Calculations on Ag₂SnSb (R3m) with MS1 yield an average DOS within approximately ±0.2 eV of the Fermi level of 0.395 states/eV per atom and a Fermi velocity averaged over the Fermi surface of 8.753 10⁵ m/s.

Calculations on Ba₂N₂H (C2/c) (+2% (001) biaxial strain, out-of-plane dimension fixed) with HSE06 yield an average DOS within approximately ±0.2 eV of the Fermi level of 0.151 states/eV per atom.

With AM05, we obtain for ScZrGa (I4mm) an average DOS within approximately ±0.2 eV of the Fermi level of 0.730 states/eV per atom and a Fermi velocity averaged over the Fermi surface of 3.299 10⁵ m/s.

Calculations on HfNiAs (P6₃/mmc) with AM05 yield an average DOS within approximately ±0.2 eV of the Fermi level of 0.618 states/eV per atom.

Calculations on YZrAs₂ (R3̄m) (fixed YZrP₂ cell) with optB88-vdW yield an average DOS within approximately ±0.2 eV of the Fermi level of 0.404 states/eV per atom and a Fermi velocity averaged over the Fermi surface of 6.051 10⁵ m/s.

With LDA, we obtain for InAl2P2Sb (P3m1) an average DOS within approximately ±0.2 eV of the Fermi level of 0.126 states/eV per atom.

With HISS+SOC, we obtain for ordered Ta₀.₈Nb₀.₂W (P4/mmm) an average DOS within approximately ±0.2 eV of the Fermi level of 0.671 states/eV per atom.

Calculations on FeIr7 (Fm-3m) (at 20 GPa) with BEEF-vdW (remark: not the ground state; doubtful) yield an average DOS within approximately ±0.2 eV of the Fermi level of 0.987 states/eV per atom.